According to r2SCAN, F diffusion along the Σ5 (310)[001] symmetric tilt grain boundary in fcc Cu (remark: this method missed its lab check) has a migration energy of the substitutional fluorine–copper vacancy complex along [001] of 0.62 eV, a migration energy of the substitutional fluorine–copper vacancy complex along [1-30] of 0.89 eV, an energy barrier for interstitial fluorine migration parallel to [001] of 0.35 eV and an energy barrier for interstitial fluorine migration parallel to [1-30] of 0.83 eV.